| Compound | Case | Functional | Remark | Log10 of the rate constant in s⁻¹ (once the molecule is beside the bond, 25 °C) | Log10 of the rate per bond in s⁻¹ (in equilibrium with the gas at 1 bar, 25 °C) |
|---|---|---|---|---|---|
| densified amorphous SiO2 | reaction Si-O + HCl → Si-Cl + H-O of one molecule with one Si-O bond, at one 1.63 Å bond picked as typical, with the attacked Si bonded to 4 O, and the leaving O to 2 Si at an angle of 124° to the bond | transition-state theory on r2SCAN+rVV10 | not checked against measurements; the glass is a bond-switching model; may be several orders of magnitude too high; the attacked bond doesn't fully break; no tunnelling or back reaction | -2.6 | -34.0 |